{"compound": "ordered AlSb0.75As0.25", "space_group": "P-43m, #215", "system": "interstitial chlorine, an ordered alloy", "method": "r²SCAN+rVV10", "Bader charge of the Cl atom (defect charge +1) [e]": -0.73, "Bader charge of the Cl atom (defect charge -1) [e]": -1.04}
{"compound": "ordered Mg0.5Zn0.5O", "space_group": "Pmc2_1, #26", "system": "chlorine substituting for oxygen, an ordered alloy, on the 2a site with 2 Mg + 2 Zn neighbours at a mean 1.98 Å", "method": "r²SCAN", "Bader charge of the Cl atom (defect charge +1) [e]": -0.77}